When Cr diffusion along the (10-12)[1-210] symmetric tilt grain boundary in hcp Ru is calculated with r2SCAN meta-GGA (remark: this method missed its lab check), the activation energy for diffusion along [1-210] (including any defect formation energy) is 3.66 eV and the activation energy for diffusion along [10-1-1] (including any defect formation energy) is 4.12 eV.
We ran r2SCAN+rVV10 on SiHCl3/α-cristobalite SiO2(101) with 4.9 F nm⁻² (coverage 0.61 per nm², intact) and found that its energy cost of deforming the surface to its adsorbed geometry is 0.00 eV, its distortion energy of the adsorbate, E_dist,ads is 0.00 eV, its interaction energy (E_int) of the distorted fragments, adsorbate and surface is -0.37 eV, its adsorption energy contribution from nonlocal vdW correlation is -0.24 eV, its change in zero-point energy upon adsorption is 0.01 eV and its largest harmonic wavenumber of the adsorbed species is 2308 1/cm.
When CoH(PF3)4 adsorbed on the Si-terminated CoSi2(111) surface pre-covered by 4.7 I nm⁻² (1.49 nm² cell) is calculated with rev-vdW-DF2, the maximum Co–P bond distance in the adsorbate is 2.07 Å, the maximum F–P bond distance in the adsorbate is 1.58 Å and the Co–H bond length in the adsorbate is 1.50 Å.
When CH2C(CH)O(ads) → CH2C(C)O(ads) + H(ads) on Al/Cu-terminated η2-CuAl(001) in the b < c < a axis setting is calculated with rev-vdW-DF2 (remark: not checked against measurements), the Δ_rE for separately adsorbed species is 0.50 eV.
We ran RPBE//rev-vdW-DF2 on Al(CH2CHCH2)I* → Al(CH2CHCH2)* + I* on the Al-terminated NiAl(100) surface (remark: this method puts whole depositions too far uphill) and found that its Δ_rE for separately adsorbed species is -0.24 eV.
We ran LC-ωPBE-D3(BJ)/SMD//B3LYP-D4 with no outer waters on the aqueous conversion of [Y(C4H5O6)(H2O)6]²⁺ (dodecahedral, singlet, ligand bound by 1 alcohol OH and 1 carboxyl O, protonated at alcohol O, carboxyl O and coordinated alcohol O) to [Y(C4H5O6)(H2O)5]²⁺ (dodecahedral, singlet, ligand bound by 2 alcohol OH and 1 carboxyl O, protonated at carboxyl O and coordinated alcohol O ×2) (balanced by liquid water; ligand, in any protonation state: L-tartrate) (remark: not checked against measurements) and found that its standard Gibbs free energy change at 25 °C is 11.8 kJ mol⁻¹.
We ran LC-ωPBE-D3(BJ)/SMD//B3LYP-D4 with no outer waters on the reaction [Cu(H2O)6]²⁺ + C9H6NO⁻ ⇌ [Cu(C9H6NO)(H2O)4]⁺ + 2 H2O in aqueous solution (ligand, in any protonation state: 8-hydroxyquinolinate) (remark: the same calculation in ωB97M-V/SMD missed its lab check; the method's mean absolute error on like measurements is 10.4 log units) and found that its log10 of the association constant at 25 °C is 25.4.
We ran r2SCAN+rVV10 on the reaction Hf* + 4 F* + 2 H2O(g) → Hf vacancy + HfF2(OH)2(g) + 2 HF(g) at a top Hf atom (originally bonded to 6 F; already out on the surface, 6.3 Å from its lattice site) on fluorinated monoclinic HfO2(-111) surface at a F coverage of 18.3 nm⁻² (in a rebuilt form of the surface, 1.31 nm² cell) (remark: this method missed its lab check on which materials etch; the surface has many rebuilt forms, and lower ones may exist; the surface is metastable, as it has a lower form) and found that its overall reaction energy per atom removed is 3.63 eV.
We ran harmonic transition-state theory on optB88-vdW//rev-vdW-DF2 on the reaction MoCp(CO)2(NO)* → MoCp(CO)2* + NO* on Mo(110) precovered with 11.4 O per nm² (1.75 nm² cell) (remark: the same calculation in rev-vdW-DF2 missed its lab check on clean surfaces' barriers; the layer has a lower arrangement that the search missed; the layer rearranges into a higher form than its reference, and a lower one may exist; may be too fast, as any rise to the separated fragments isn't counted) and found that its base-10 logarithm of the reaction probability per incident gas molecule at 300 °C, if not blocked by the layer is 0.0.
We ran ωB97X-D3(BJ) on the post-reaction complex of the ligand exchange MoF5 + AlI3 → MoF4I + AlFI2 in the gas phase (doublet) and found that its Al–F distance (bond formed in the reaction) is 1.65 Å and its Mayer bond order of the Al–F bond formed in the reaction is 1.14.
When a substitutional B impurity at the Sb site (B_Sb) in Al8SbAs7 (F-43m, cubic) (an ordered alloy) is calculated with DD-RSH-CAM (remark: may be too deep), the (0/−) CTL above the VBM is 0.23 eV, the (0/−) CTL below the CBM is 1.55 eV, the (−/2−) CTL above the VBM is 0.70 eV and the (−/2−) CTL below the CBM is 1.09 eV.
When the cleavage of the Al–As bond by HCl in water for the Al(OH)2(H2O)-AsH2 cluster model of AlAs (3 further explicit waters, etchant at 1 mol/L, its parts already together, direct path with no adduct) is calculated with r2SCAN-D4/SMD//B3LYP-D4 (remark: this method missed its lab check; the change with temperature is unreliable; the metal has fewer neighbors than in many solids, so may react far more easily than its film; the metal may hold too few waters; ωB97M-V's barriers on metals are below measured ones), the log10(k_Eyring/s⁻¹) per bond at 80 °C with 1 mol/L pre-associated etchant is 7.1.
When the reaction AlCpI2* → AlI2* + (Cp)* on Al/Ir-terminated IrAl(110) is calculated with RPBE//rev-vdW-DF2 (remark: an adsorbate's ring lies on the surface, and has nearly left its metal; further bonds break past the saddle), the activation barrier relative to the adsorbed reactant is 0.71 eV.
We ran HSE06 hybrid DFT on Cd on Ti's site in tetragonal SrTiO3 (I4/mcm) (net spin 1 μB at charge +1 and 0 μB at charge 0, in a metastable form at charge 0) (remark: depends on the cell's size; may include a distortion of the host itself; such energies were too low in their lab check) and found that its vertical emission energy for radiative electron capture at charge state +1 is 1.33 eV and its vertical valence-band-to-defect transition energy, initial charge +1 is 2.03 eV.
We ran r2SCAN meta-GGA on the Ag–N complex (Ag_Zn–N_O) in wurtzite ZnO (P63mc, hexagonal) (charge 0, C1 symmetry, atom: the defect's N, with 3 Zn and 1 Ag as neighbours) and found that its on-site IFC along the stiffest principal axis (rest of the lattice fixed) is 15.0 eV/Å², its middle eigenvalue of the on-site force-constant matrix with all other atoms held fixed is 10.7 eV/Å² and its self-force constant along the softest principal axis with the rest of the lattice frozen is 9.62 eV/Å².
When gaseous ZnMe(SiMe3) (name: methyl(trimethylsilyl)zinc) is calculated with binary-encounter-Bethe (BEB) theory on Hartree-Fock orbitals with an ωB97M-V threshold (remark: this method missed its lab check), the total electron-impact ionization cross section at the peak is 18.4 Å².
We ran ωB97M-V//r2SCAN+rVV10 on the reaction Hf(NH2)3* + F* + NH3(g) → Hf(NH2)4* + HF(g) at a top Hf atom (originally bonded to 6 F) on (100) facet of HfF4 (1.52 nm² cell) (remark: not checked against measurements) and found that its energy of reaction for ligand uptake is 1.17 eV.
We ran PBE0-D3(BJ)//ωB97X-D3(BJ) on the reactant complex (RC) for the insertion reaction TiF4 + SiHCl → Ti(SiHClF)F3 in the gas phase (singlet) (remark: not checked against measurements) and found that its enthalpy minus the summed enthalpies of the isolated reactants, all at 298 K is -46.4 kJ mol⁻¹.
We ran PBEsol on r2SCAN geometries on a substitutional Bi impurity at the Si site (Bi_Si) in Ti5Si3 (P63/mcm, hexagonal) (rich limits set by the pure elements or spontaneous vacancies, ignoring other compounds) (remark: not checked against measurements) and found that its dissolution energy of Bi from bulk Bi (Ti-rich) is 0.00 eV and its dissolution energy of Bi from bulk Bi (Si-rich) is 2.24 eV.
We ran r2SCAN meta-GGA on an In atom (with a share of the trapped electrons; neighbours O at 2.12, 2.19, 2.24 and 2.45 Å; nearest metal Zn at 2.67 Å; 4.18 Å from the defect) at interstitial H (charge -1; as a hydroxyl; nearest metals Ga at 2.3 Å, In at 2.8 Å, In at 2.8 Å, In at 2.9 Å and Ga at 2.9 Å) in amorphous In-Ga-Zn oxide (In:Ga:Zn = 2:3:1) (remark: such values missed their lab check, which had only other elements; a learned potential made the glass; metals trap two of the electrons, and in HSE06 such forms are almost never as stable as charge +1; includes a lasting rearrangement of the glass; the sign means little, as η is near 1) and found that its nuclear quadrupole interaction constant C_Q(¹¹⁵In) is 268 MHz and its asymmetry parameter of the nuclear quadrupole interaction is 0.96.
We ran PBEsol ΔSCF on r2SCAN+rVV10 geometries on a surface W atom (bonded to 10 W, and to Cl of the adsorbate; level with the adsorbate-free surface's top heavy atom; one of 2 alike) beside intact adsorbed ZrCl4 on bare W(110) slab (coverage 0.88 per nm²) (remark: its lab check passed, but had no case like this; partly dissociated, with a bond stretched by over 18%) and found that its BE(W 4f7/2) relative to the Fermi edge with single-line experimental calibration is 31.23 eV and its ΔBE(W 4f7/2) vs. the substrate peak is -0.16 eV.
When a surface Ga atom (bonded to 3 N, and to O of the adsorbate; 0.1 Å below the adsorbate-free surface's top heavy atom) beside intact adsorbed Mo(CO)6 on bare GaN (10-10) substrate (coverage 1.01 per nm²) is calculated with HSE06 ΔSCF on r2SCAN+rVV10 geometries (remark: its lab check passed, but had no case like this), the ΔBE(Ga 2p3/2) vs. the substrate peak is 0.48 eV.
When an O atom (neighbours Ga at 1.88 Å (which has 4 O), In at 2.06 Å (4 O), In at 2.23 Å (6 O); 1.68 Å from the defect) at an O vacancy (charge +2; the missing O was bonded to 1 In, 1 Ga and 1 Zn; nearest metals Ga at 1.9 Å, Zn at 2.0 Å, In at 2.6 Å, Ga at 3.3 Å and Ga at 3.3 Å) in amorphous In-Ga-Zn oxide (In:Ga:Zn = 2:1:2) is calculated with LAK on r2SCAN geometries (remark: such values missed their lab check; a learned potential made the glass; includes a lasting rearrangement of the glass), the electric quadrupole coupling constant C_Q of the O-17 nucleus is 4.40 MHz and the asymmetry parameter of the nuclear quadrupole interaction is 0.22.
We ran RPBE-D3//r2SCAN+rVV10 on NH2 on the fully Si–OH terminated Si(111) surface (coverage 0.87 per nm², intact) (remark: not checked against measurements; an idealized termination) and found that its adsorption energy, defined as E(adsorbate/surface) − E(surface) − E(free adsorbate) is -1.66 eV.
We ran HSE06 hybrid DFT on a vacancy of O next to interstitial H in monoclinic HfO2 (P21/c) (on the O site with 4 Hf neighbours at a mean 2.20 Å, net spin 1 μB at charge 0 and 0 μB at charge -1, in a metastable form at charge 0) (remark: one charge is never the lowest (negative U)) and found that its generalised configuration coordinate offset ΔQ between the 0 and -1 charge states is 4.34 amu^½ Å and its maximum atomic displacement between charge states 0 and -1 is 1.56 Å.
When a surface O atom (bonded to H and Si, and to Ga of the adsorbate; donating an H bond to N; 0.9 Å below the adsorbate-free surface's top heavy atom) beside intact adsorbed GaMe3 on amorphous Si2N2O with 1.7 NH2, 3.4 OH and 3.4 NH per nm² (coverage 0.85 per nm²) is calculated with PBEsol ΔSCF on r2SCAN+rVV10 geometries (remark: its lab check passed, but had no case like this; one small patch, and a learned potential made the glass; the surface is metastable, as it has a lower form), the O 1s BE (vs. E_vac of the adsorbate-free surface, one-point calibration to experiment) is 537.30 eV and the ΔBE(O 1s) vs. the substrate peak is 0.95 eV.
When the gas-phase dissociative electron attachment e⁻ + PCl2(NEt2) → PCl2 + NEt2⁻ is calculated with CCSD(T)//ωB97X-D3(BJ) (remark: not checked against measurements), the 0 K thermochemical limit for the reaction is 2.42 eV.
We ran rev-vdW-DF2 on an ordered monolayer of the alcohol C10H5F17O (R-OH → RO* + H*, R = 1H,1H,2H,2H-perfluorodecyl, H* on a surface anion) on unpassivated (110) face of rutile-structured TiO2 (remark: not checked against measurements; sensitive to the slab's thickness; a small difference, which magnifies errors) and found that its ΔE per added molecule (2.09 → 2.61 molecules/nm², ΔE < 0 favorable) is -1.2 eV.
When the reaction Ni(CH2CHCH2)2* → Ni(CH2CHCH2)(CH2CHCH)* + H* on Si-terminated NiSi2(111) precovered with 5.2 I per nm² (1.15 nm² cell) is calculated with optB88-vdW//rev-vdW-DF2 (remark: the same calculation in rev-vdW-DF2 missed its lab check on clean surfaces' barriers), the activation barrier relative to the adsorbed reactant is 1.01 eV, the transition-state level on the energy profile, with the gas-phase reactant as zero is -0.81 eV and the transition-state energy relative to that on the clean surface, both referenced to the gas phase is 0.80 eV.
We ran r2SCAN ΔSCF on an O atom (neighbours Ga at 1.83 Å (which has 4 O), Ga at 1.85 Å (4 O), Zn at 2.05 Å (4 O)) in amorphous gallium zinc oxide with an atomic Ga:Zn ratio of 1:1 (defect-free, quenched sample 3) (remark: not checked against measurements; a learned potential made the glass) and found that its O 1s XPS binding energy shift vs. the mean over O atoms in the defect-free film is -0.13 eV.
We ran harmonic transition-state theory on rev-vdW-DF2 on the elementary step CH3OH* ⟶ CH3O* + H* on an Ir(111) surface precovered with hexafluoroacetylacetonate at 1.9 nm⁻² (1.61 nm² cell, hfac: hexafluoroacetylacetonate) (remark: this method missed its lab check on clean surfaces' barriers; the barrier may be too high, as the path starts above the reactants' lowest state) and found that its decadic logarithm of the forward rate coefficient in s⁻¹ at 200 °C is 3.8, its decadic logarithm of the forward rate coefficient in s⁻¹ at 300 °C is 5.3, its decadic logarithm of the forward rate coefficient in s⁻¹ at 400 °C is 6.4 and its log10 of the reverse reaction rate per site in s⁻¹ at unit coverages and 300 °C is 7.5.
We ran r2SCAN meta-GGA on non-polar orthorhombic Hf0.5Zr0.5O2 (space group Pbcn) co-doped with 6.25 cat.% Ba and 12.5 cat.% Nb (stress-free, one quasi-random Hf13Zr13Nb4Ba2O64 cell) (remark: not checked against measurements) and found that its min(a_pc, b_pc, c_pc) is 4.968 Å, its b_pc (a_pc ≤ b_pc ≤ c_pc) is 5.253 Å and its long-axis lattice parameter of the pseudocubic cell is 5.706 Å.